First-principles data

intermetallic Ta₃Ni₄ (I4/mmm), -0.8% (110) biaxial strain; r2SCAN; strain along the (110) plane normal 0.599 %
SrO (P63/mmc), +1% biaxial strain in the (11-20) plane; LDA; calculated minimum vertical band gap 3.145 eV [experiment: unstrained SrO (NaCl type, Fm-3m): smallest direct gap 5.79 eV (single crystal, 2 K, direct gap at X point)]
intermetallic Ni₂CoCuIn₈ (P422); r2SCAN; heat of formation -0.05 eV/atom
intermetallic CrGa (Pm-3m), under uniaxial strain of -0.8% in the [111] direction; MACE-MPA-0 (machine-learned potential); energy relative to the unstrained structure 0.552 meV atom⁻¹; applied uniaxial stress (σ > 0 for tension) -1.546 GPa